At the PBEsol ΔSCF on r2SCAN+rVV10 geometries level, a surface Ti atom (bonded to 7 Si, and to F and N of the adsorbate; 0.1 Å above the adsorbate-free surface's top heavy atom) beside reacted NF3 (split into N (on Si and Ti), F (on Si) and 2 × F (on Ti)) on clean C54-TiSi2(001) slab (0.64 nm⁻² coverage) (remark: its lab check passed, but had no case like this; the thin slab distorts; the surface is metastable, as it has a lower form; other products may be lower) shows a Ti 2p3/2 core-level shift with respect to the substrate line of 1.15 eV.